First-principles data

Hf3Zr4Sn (space group Pmm2), +1.5% uniaxial strain along [001]; PBE; cell volume per atom: 22.9 Å³/atom
Hf3ZrS8 (space group P-42m); mBJ; calculated band gap: 1.65 eV
Cu6GaSi (space group Pmm2); PET-OMAD-S (machine-learned potential); wavenumber of the lowest-lying optical phonon at the Brillouin zone centre (negative if imaginary): 98.98 1/cm
Cs3HI2 (space group P4/mmm); PBE+D3; electron band mass: 0.54 m_e